hexagonal Zr3InN2 (#194) (16 GPa) was studied in PET-OMAD-S (machine-learned potential), where its volume equals 14.0 Å³/atom.

Mg3RuPd2InGe2 (Amm2) was studied in PET-MAD-S 1.6 (machine-learned potential), where its shear modulus (Hill average) equals 43.88 GPa, its Young's modulus (Hill average) equals 113.9 GPa, its Poisson's ratio (Hill average) equals 0.298, its longitudinal speed of sound in a polycrystal equals 4.623 km/s, its transverse speed of sound in a polycrystal equals 2.481 km/s and its elastic Debye temperature equals 322.4 K.

double perovskite NaLa2TaO6 (sheared by +4.5% between the [010] and [001] axes) was studied in DFT-r2SCAN, where its calculated smallest direct gap equals 4.593 eV.

orthorhombic SrPb4Se4S (#71) ((100) plane strained biaxially by -2%) was studied in DFT-r2SCAN, where its volume equals 28.5 Å³/atom.